* L12-ordered AgCu3, neutral Cu vacancy (VCu), Cu-rich conditions: r²SCAN unrelaxed formation energy 0.87 eV, change of net moment 0.0 μB
* D019 GaFe3 (space group P6_3/mmc), neutral Ga vacancy (VGa), Ga-rich conditions: r²SCAN unrelaxed formation energy 2.72 eV, change of net moment 2 μB
* Rh8ScY3 (space group R3m), neutral Rh vacancy (VRh), Wyck. 9b, frac. coords. 0.17 0.83 0.4, Rh-rich environment: r²SCAN unrelaxed formation energy 2.41 eV, change of net moment 0.0 μB
* TiV2O7 (space group Pa-3), neutral O vacancy, site 24d at 0.06 0.69 0.4, O-rich: r²SCAN unrelaxed formation energy 5.27 eV